Simulation summary

## TiSeHBr (R3m)
rev-vdW-DF2 results
B0: 43 GPa

## orthorhombic PtSrO₃ (Imma, #74)
MACE-MPA-0 (machine-learned potential) results
B0: 137 GPa

## Mn2PtIn (F-43m)
MACE-MPA-0 (machine-learned potential) results
B0: 129 GPa

## cubic Sc₄Po₃Te (Pm-3m, #221)
r2SCAN meta-GGA results
B0: 60 GPa